Within DFT (PBEsol), Ta2TiWC3 (space group R3m) is found to have an elastic constant C33 of 476.2 GPa, an elastic constant C44 of 108.0 GPa, a Poisson's ratio (Hill average) of 0.304, a longitudinal speed of sound in a polycrystal of 6.008 km/s, a transverse speed of sound in a polycrystal of 3.190 km/s and an elastic Debye temperature of 469.8 K.